{"formula": "C40 NbGe2", "xc": "DFT-r2SCAN", "bulk modulus [GPa]": 155}
{"formula": "Be3B13N15", "sg": "R3m, No. 160", "xc": "DFT-r2SCAN", "bulk modulus [GPa]": 326}
{"formula": "Ca4Ag4Bi4Ge4(OH)3Se14Cl", "sg": "P2_1/m, No. 11", "xc": "DFT-HSE06", "calculated least direct gap [eV]": 1.30}
{"formula": "Na2Si3O7", "sg": "P-42_1m, No. 113", "case": "Na_i center", "xc": "DFT-r2SCAN", "binding energy of one added Na atom [eV]": -1.61, "voltage for one added Na atom [V]": -1.61, "volume that one added Na atom takes up [Å³]": 22.8, "change of the cell's net moment with one Na atom added [μB]": 0.00}
{"formula": "pyrochlore Gd2Ge2O7", "xc": "DFT-r2SCAN", "shear modulus [GPa]": 116, "Young's modulus [GPa]": 295}
{"formula": "BiIn2O2F5", "sg": "Pnma, No. 62", "case": "H_i center", "xc": "the study of a defect in DD-RSH-CAM (with r²SCAN+rVV10's lattice and size correction)", "formation energy of interstitial H⁺ at the valence-band top, from H2 gas, by DD-RSH-CAM [eV]": -4.24}
{"formula": "Ti2Mo2Tc2Al", "sg": "R-3m, No. 166", "xc": "DFT-r2SCAN", "density [g/cm³]": 8.07, "energy above competing phases [meV/atom]": 78, "cohesive energy [eV/atom]": 5.62, "states at Fermi level [per eV per atom]": 0.80}
{"formula": "X1-La2SiO5", "lab value": "optical gap 4.94 eV (undoped, indirect-allowed Tauc plot, diffuse reflectance)", "xc": "DD-RSH-CAM with spin-orbit coupling", "calculated band gap [eV]": 7.70}